{"formula": "Rh3Si2", "sg": "P-3m1", "case": "neutral He at an interstitial site, -1% biaxial strain in the (0001) plane, 30-atom supercell", "xc": "DFT (PBEsol)", "largest shift of a host atom [Å]": 0.040}
{"formula": "W", "case": "(110) film, about 13 Å thick, with Ru for the outermost W", "xc": "DFT (PBEsol)", "density of states within about 0.2 eV of the Fermi level [states/eV per atom]": 1.119}
{"formula": "Ca2Mg3Si", "sg": "R-3m", "case": "Al substituting for Si, 1 in 4", "xc": "DFT (PBE)", "lattice constant a [Å]": 5.968, "lattice constant c [Å]": 14.74, "mean distance from the doped site to its 6 nearest neighbours [Å]": 3.033, "change in volume per atom [%]": 1.378}
{"formula": "GeSi11", "sg": "Pmm2", "case": "neutral O interstitial, 24-atom cell", "xc": "DFT (PBE)", "largest shift of a host atom [Å]": 0.455}
{"formula": "AuCuAl2", "sg": "P2_1/m", "case": "substitutional Pd on the Au site, on 1 of 8 sublattice sites", "xc": "DFT (PBEsol)", "substitution energy [eV]": -0.73}
{"formula": "MnAu2", "sg": "I4/mmm", "case": "(001) surface, 12.9 Å film", "xc": "DFT (PBE)", "remark": "doubtful: it includes the strain energy of another functional's geometry", "surface energy [J/m²]": 1.16}
{"formula": "NaGeN", "sg": "P6_3mc", "case": "(11-20) surface plane, 4.7 Å thick film", "xc": "PET-OMat-S (machine-learned potential)", "surface energy [J/m²]": 0.66}
{"formula": "SnGe2SeTe2", "sg": "Cm", "case": "(010) surface plane, 10.4 Å thick film", "xc": "DFT (PBEsol)", "calculated smallest direct gap [eV]": 0.592}
{"formula": "Na2LiGaAs2", "sg": "Cmce", "xc": "DFT (PBE)", "formation energy [eV per atom]": -0.56}
{"formula": "WPt3", "sg": "I4/mmm", "case": "(100) surface plane, 9.8 Å thick film", "xc": "DFT (PBEsol)", "remark": "doubtful: it includes the strain energy of another functional's geometry", "surface energy [J/m²]": 2.83}
{"formula": "PtAu", "sg": "P-6m2", "case": "substitutional Li on the Au site, on 1 of 18 sublattice sites", "xc": "DFT (PBEsol)", "density of states within about 0.4 eV of the Fermi level [states/eV per atom]": 0.570}
{"formula": "InAlSb2", "sg": "P3m1", "case": "(11-20) surface, 9.1 Å film", "xc": "DFT-LDA", "electron affinity [eV]": 4.06}
{"formula": "Ru2CoCuAl2", "sg": "Cmmm", "case": "(100) surface, 8.2 Å film", "xc": "DFT (r2SCAN)", "magnetic moment [μB per atom]": 0.47}
{"formula": "TiSn3S4TeSe3", "sg": "R3m", "xc": "DFT (r2SCAN)", "remark": "doubtful: it includes the strain energy of another functional's geometry", "energy of mixing from TiSn3S4Te4 and TiSn3S4Se4 in the R3m structure [meV/atom]": 3.980}
{"formula": "ScIn3Si4O14", "sg": "C2", "xc": "DFT (PBE)", "electron effective mass [electron masses]": 0.42}
{"formula": "AlIn5Te3Se3", "case": "two-dimensional structure", "xc": "DFT-LDA", "calculated band gap [eV]": 1.27}